First-principles data

cubic SrCl2(110)/tetragonal CuGaSe2(110) junction, fit 2; r2SCAN+rVV10 with HSE06 band edges; valence band offset of the film with respect to the substrate: -2.97 eV; conduction band offset of the film with respect to the substrate: 2.32 eV
trigonal MgCl2(0001)/orthorhombic RuSb2(110) junction; r2SCAN+rVV10 with HSE06 band edges; valence band offset of the film with respect to the substrate: -4.16 eV; conduction band offset of the film with respect to the substrate: 2.32 eV
YSc2Hf6Al3 (P4/mmm); DFT (r2SCAN); enthalpy of formation: -0.16 eV per atom
fluorite CaF2(110)/orthorhombic AlGaN2(100) [wurtzite (11-20)] junction, fit 2; r2SCAN+rVV10 with HSE06 band edges; valence band offset of the film with respect to the substrate: -4.95 eV; conduction band offset of the film with respect to the substrate: 0.152 eV
LiHo2Pt3 (No. 12); DFT (r2SCAN); G-modulus: 39 GPa; Young's modulus: 105 GPa
hexagonal NbN(10-10) grown on cubic LaMg(110); r2SCAN+rVV10; work of separation: 2.48 J m-2; shortest nearest-neighbour distance across the interface: 2.30 Å; Φ(film) − Φ(substrate): 2.20 eV
cubic Na2Se(111)/hexagonal GaS(0001) junction; r2SCAN+rVV10 with HSE06 band edges; valence band offset of the film with respect to the substrate: 1.44 eV; conduction band offset of the film with respect to the substrate: 2.11 eV
cubic BaZrO3(110)/tetragonal CuAlS2(110) junction; r2SCAN+rVV10 with HSE06 band edges; valence band offset of the film with respect to the substrate: -2.27 eV; conduction band offset of the film with respect to the substrate: -0.723 eV
β-W(110)/cubic Sc2O3(110) Schottky contact; r2SCAN+rVV10 with HSE06 band edges (remark: this method failed a lab check: a barrier's change between two metals on one substrate); electron Schottky barrier: 1.54 eV; hole Schottky barrier: 4.14 eV
Pnnm CrB4(101) on F-43m ZnS(110), fit 2; r2SCAN+rVV10; shortest nearest-neighbour distance across the interface: 1.91 Å; interface dipole Δ: 0.744 eV
Mo(110) coating on anatase-structured TiO2(101); r2SCAN+rVV10; interfacial separation: 1.70 Å
P-3m1 Pr2O3(0001) on F-43m ZnSe(111)A; r2SCAN+rVV10 with HSE06 band edges (remark: 4f levels left out); valence band offset of the film with respect to the substrate: -1.67 eV; conduction band offset of the film with respect to the substrate: 1.18 eV
Ir(001) coating on CaZrO3(001); r2SCAN+rVV10 (remark: this method failed a lab check: a work of adhesion's change between two substrates); work of separation: 2.10 J m-2; work of adhesion Wad (at most 2γ_metal): 2.10 J m-2; contact angle (CA): 114 deg
trigonal GeO2(10-10)/tetragonal Ba3SiO5(110) junction; r2SCAN+rVV10 with HSE06 band edges; valence band offset of the film with respect to the substrate: -2.42 eV; conduction band offset of the film with respect to the substrate: -1.92 eV
F-43m ZnS(111)B on P-3m1 SnS2(0001), fit 2; r2SCAN+rVV10; interface dipole Δ: -0.0121 eV
Fm-3m Co(100) on Fm-3m NaCl(100); r2SCAN+rVV10; shortest nearest-neighbour distance across the interface: 2.85 Å; interface dipole Δ: 1.41 eV
FeB-type titanium monosilicide (No. 62); DFT (r2SCAN); energy liberated by reaction with solid Al: 0.09 eV per Al atom; relative mass increase Δm/m0 for the first Al uptake step: 56.8 %
Cd3GeO5 (100) (No. 129); DFT (r2SCAN); specific surface energy: 0.97 J m-2
rock-salt KF(100)/tetragonal Na2HgO2(001) junction; r2SCAN+rVV10 with HSE06 band edges; valence band offset of the film with respect to the substrate: -3.63 eV; conduction band offset of the film with respect to the substrate: 1.97 eV
NiGa on an AlP(110) substrate; DFT (r2SCAN); areal energy density of the interface: 0.999 J m-2
Si0.6Nd0.4O1.1N0.47/4H-SiC; DFT (r2SCAN) (remark: a learned potential made the glass); dielectric film density: 4.51 g cm⁻³; high-frequency dielectric constant of the insulator: 3.50
cubic CaS(100)/cubic PbTiO3(100) junction; r2SCAN+rVV10 with HSE06 band edges; valence band offset of the film with respect to the substrate: 1.26 eV; conduction band offset of the film with respect to the substrate: 1.95 eV
rock-salt LiF(100)/cubic LaAlO3(110) junction; r2SCAN+rVV10 with HSE06 band edges; valence band offset of the film with respect to the substrate: -2.71 eV; conduction band offset of the film with respect to the substrate: 4.27 eV
P4mm BaTiO3(100) on P4mm PbTiO3(100); r2SCAN+rVV10 with HSE06 band edges; valence band offset of the film with respect to the substrate: -0.941 eV; conduction band offset of the film with respect to the substrate: -0.514 eV